Calculated properties

C on Si's site with added H near the interface of HfO2 on Si(001), 3.2 Å into the Si from interface 1, the upper (001) face of Si against HfO2
functional: DFT (r2SCAN)
remark: one site in one model; the passivant doesn't stay bonded at the defect; its depth differs with its charge; not checked against measurements
BE w.r.t. interstitial H at 7.9 Å into Si (BE > 0 if bound, E_F = E_VBM of Si): 1.84 eV
BE vs. interstitial H at depth 7.9 Å in Si (E_F at Si midgap, positive = bound): 1.84 eV
E_b (relative to H_i at 7.9 Å depth in Si, E_F = E_C of Si, positive if bound): 1.46 eV

β-silicon nitride, carbon replacing nitrogen next to the nitrogen vacancy, on N bonded to 3 Si at 1.73 Å on average and N bonded to 3 Si at 1.74 Å on average, magnetization 1 μB per cell at charge -1 and 0 μB per cell at charge -2, not the lowest-energy form at charge -2
functional: hybrid DFT (HSE06)
remark: the pair isn't bound at some charges
(-/2-) CTL above the VBM: 3.87 eV
(-/2-) CTL below the CBM: 1.90 eV

CH3O adsorbed on Ir(211) precovered with 1.6 acac per nm², 1.82 nm² cell, acac: acetylacetonate
functional: r2SCAN+rVV10//rev-vdW-DF2
remark: the same calculation in rev-vdW-DF2 missed its lab check on clean surfaces; the layer has a lower arrangement that the search missed; the search may have missed a lower arrangement of the layer; the clean surface's cell may differ in width
ΔE_ads relative to the clean surface (positive = weaker adsorption): 0.10 eV

alpha-quartz SiO2 [P3221], S on O's site next to Zr on Si's site, in its lowest form at each charge
functional: DD-r2SCAN
remark: not checked against measurements
P_min (q = 0), lowest principal value of the elastic dipole tensor P_ij (P > 0 for expansion): 2.3 eV
intermediate eigenvalue of the elastic dipole tensor in charge state 0 (positive for lattice expansion): 8.8 eV
highest principal component of the elastic dipole tensor, P_max (charge state 0, positive for expansion of the host): 17.3 eV

gas-phase abstraction reaction of Br atoms with Al(C2H5)3 to give Al(C2H4)(C2H5)2 and HBr
functional: transition-state theory with Eckart tunneling on PW6B95-D3(BJ)//ωB97X-D3(BJ)
remark: overstated, as the saddle lies below the reactants; the pair may be trapped as a complex
common logarithm of the high-pressure limiting rate coefficient in cm³ molecule⁻¹ s⁻¹ at 100 °C: -10.2
common logarithm of the high-pressure limiting rate coefficient in cm³ molecule⁻¹ s⁻¹ at 200 °C: -10.6
common logarithm of the high-pressure limiting rate coefficient in cm³ molecule⁻¹ s⁻¹ at 300 °C: -10.9
common logarithm of the high-pressure limiting rate coefficient in cm³ molecule⁻¹ s⁻¹ at 400 °C: -11.0

beta-gallium(III) oxide, iron replacing gallium next to tin replacing gallium, charge +1, spin 5/2, on the Ga site with 6 O at a mean 2.00 Å and the Ga site with 6 O at a mean 2.00 Å, about C1 symmetry, nucleus: Sn with 6 O at 2.01 to 2.10 Å, part of the defect, 3.19 Å from the atom with the most spin
functional: hybrid DFT (HSE06)
net unpaired spin inside the atomic Voronoi polyhedron: 0.000 electrons

cubic aluminum arsenide, arsenic vacancy, total magnetic moment 0 μB for q = +3 and 1 μB for q = +2
functional: DD-r2SCAN
remark: one charge is never the lowest (negative U); such barriers missed their lab check, and real ones can be far lower
classical h⁺ capture barrier (CCD curve crossing, q_initial = +2): 0.01 eV
hole capture barrier from Marcus theory (initial charge state +2): 0.00 eV

decomposition of surface-bound SiCl3CH3 to surface-bound CH3 and SiCl3 on silicon-terminated Mo5Si3(110)
functional: harmonic transition-state theory on rev-vdW-DF2
remark: this method missed its lab check on barriers; a lower path, on which other bonds change too, may exist; only an estimate, as no saddle converged
log10 of the rate constant of the forward reaction in s⁻¹ at 200 °C: -1.3
log10 of the rate constant of the forward reaction in s⁻¹ at 300 °C: 1.0
log10 of the rate constant of the forward reaction in s⁻¹ at 400 °C: 2.7
300 °C reverse rate constant per site at unit coverages, log10(k/s⁻¹): -3.9
reactive sticking coefficient at 300 °C (log10): -11.8

TiSi2 [Cmcm], Be migration by the interstitial mechanism, axes a < c < b
functional: PBEsol on r2SCAN geometries
remark: not checked against measurements
energy barrier for migration parallel to [001]: 2.34 eV
migration energy in the (010) plane: 2.43 eV
migration energy for three-dimensional diffusion: 2.68 eV
solution energy at the highest saddle point, relative to bulk Be: 4.06 eV

P42/nmc tetragonal Hf0.5Zr0.5O2 containing 3.12% silicon and 3.12% cerium on the metal sites, relaxed lattice parameters and positions (zero stress), one Hf15Zr15SiCeO64 SQS, no configurational averaging
functional: DFT (LDA)
remark: the same calculation in r2SCAN+rVV10 missed its lab check; the tetragonal cell is distorted, and is tetragonal only on average
energy relative to the polar orthorhombic Pca2_1 phase: -7.0 meV per formula unit

molybdenite (molybdenum disulphide) [P63/mmc], oxygen replacing sulfur next to selenium replacing sulfur, 2H polytype, at the measured lattice, charge 0, C1 symmetry, local vibrational mode: the highest of 4
functional: DFT (r2SCAN)
ω_harm: 555 cm-1
¹⁸O-labelled mode wavenumber in the harmonic approximation (label replacing the ¹⁶O of the defect): 529 cm-1

hafnia (HfO2) [Pca21], nitrogen replacing oxygen next to yttrium replacing hafnium, charge 0, at a 3-fold site of O, C1 symmetry, local vibrational mode: the only one
functional: DFT (r2SCAN)
remark: its lab check passed, but had no case like this; may lie within the host's longitudinal optical band
Δω_harm (¹⁴N → ¹⁵N at the defect N): -14.8 cm-1
harmonic isotopic shift on replacing ¹⁶O with ¹⁸O at a site 1.55 Å from the defect's N: -10.4 cm-1

rutile (titania), vanadium replacing titanium, total magnetic moment 0 μB for q = +1 and 1 μB for q = 0
functional: hybrid DFT (HSE06)
remark: depends on the cell's size; such barriers missed their lab check, and real ones can be far lower
non-radiative electron-capture barrier by Marcus theory, starting from charge state +1: 0.05 eV

aqueous oxidation of the Ge-Ge bond of GeH3-GeH3 (a cluster model of germanium) by peracetic acid, 3 additional explicit water molecules, 1 M etchant, single-step oxidation
functional: PBE0-D3(BJ)/SMD//B3LYP-D4
remark: this method missed its lab check
Gibbs free energy of activation from the separated reactants, 2 × Ge–O formed, Ge–Ge and O–O broken, H transferred, T = 25 °C: 132.7 kJ/mol

w-aluminum nitride, scandium replacing aluminum next to the nitrogen vacancy, charge 0, spin 1/2, about Cs symmetry, nucleus: Al with 3 N at 1.89 to 1.92 Å, 2.99 Å from the atom with the most spin, mean of 2 alike
functional: r2SCAN on HSE06 geometries
remark: the isotropic part lacks core polarization
isotropic hyperfine parameter a for ²⁷Al: 210 MHz
²⁷Al dipolar hyperfine coupling b (A_∥ = a_iso + 2b): 15.5 MHz

gas-phase dissociative ionization e⁻ + BMe2(NiPr2) → BMe(NiPr2) + CH3⁺ + 2 e⁻
functional: ωB97M-V//ωB97X-D3(BJ)
remark: not checked against measurements
0 K thermochemical threshold energy: 14.05 eV

a-InGaZnO (In:Ga:Zn = 1:4:1), O atom (bonded to 1 In, 1 Ga and 1 Zn at 1.89 to 2.07 Å), melt-quench model no. 3, without defects
functional: r2SCAN with semicore states
remark: such values missed their lab check; a learned potential made the glass
C_Q(¹⁷O): 4.93 MHz

V_O defect in the interface region of SiO2 on Si(110), 2-coordinated site (all Si) in amorphous SiO2, 2.6 Å away from interface 2
functional: hybrid DFT (HSE06)
remark: one site in one model; one charge is only metastable; the carrier is trapped on other atoms nearby; its rebonding leaves an atom further out short of a bond; this method missed its lab check; includes rebonding
vertical CTL (+1 → 0) referenced to the Si VBM: 1.25 eV
structural relaxation energy after vertical charging, q = +1 to q = 0: 2.31 eV
mass-weighted distortion ΔQ (+1/0): 16.2 amu^½ Å

near-interface N_O in an a-Al2O3/a-InGaZn4O7 stack, 6.4 Å deep in the a-InGaZn4O7 layer measured from interface 1, bonded to 1 Ga, 1 In and 2 Zn
functional: hybrid DFT (HSE06)
remark: one site in one model
total spin magnetic moment (q = +4): 1 μ_B
shortest bond length of the N atom, to O, charge state +4: 1.320 angstrom
IAO atomic charge of N for the defect in charge state +4: -0.02 e
peak single-atom spin from Hirshfeld population analysis, on N, in the +4 charge state: 0.57 μ_B

gas-phase ion-pair formation e⁻ + Cr(CO)5(NCMe) → Cr(CO)5⁻ + MeCN⁺ + e⁻, NCMe: acetonitrile
functional: B2GP-PLYP-D3(BJ)//ωB97X-D3(BJ)
remark: not checked against measurements; the double hybrid and the other functionals disagree; spin-contaminated
0 K thermochemical threshold energy: 11.83 eV

bare tetragonal W2N(001), of the β-Mo2N type, ordered monolayer of the thiol C10H5F17S (R-SH → RS* + ½ H2, R = 1H,1H,2H,2H-perfluorodecyl), 3.64 molecules per nm², 2 per cell
functional: rev-vdW-DF2
remark: this kind of calculation missed its lab check; such changes were mostly too negative
work function change upon coating: 0.17 eV

a-InGaZnO (In:Ga:Zn = 2:1:2), O atom (bonded to 2 In, 1 Ga and 1 Zn; 2.62 Å from the defect) at interstitial H (charge -1; as H on metal; nearest metals Zn at 1.7 Å, Zn at 1.8 Å, In at 3.0 Å, Ga at 3.0 Å and In at 3.2 Å)
functional: HSE06 on r2SCAN geometries
remark: such values missed their lab check; a learned potential made the glass; usually not the lowest form at this charge
C_Q(¹⁷O): 3.89 MHz

vapor-phase ligand metathesis of Al(C2H5)F2 with Zn(C2H5)2 giving Al(C2H5)2F and Zn(C2H5)F
functional: ωB97M-V on a saddle from the learned potential OrbMol-v2
remark: not checked against measurements; DFT didn't confirm this saddle
ΔE_el(separated reactants → TS) for step 1 of 2 on the singlet potential energy surface: -14.5 kJ/mol

amorphous In-Ga oxide (In:Ga = 3:1), O atom (bonded to 2 In and 1 Ga at 1.94 to 2.09 Å), defect-free, quenched sample 7
functional: r2SCAN with semicore states
remark: such values missed their lab check; a learned potential made the glass
C_Q(¹⁷O): 5.15 MHz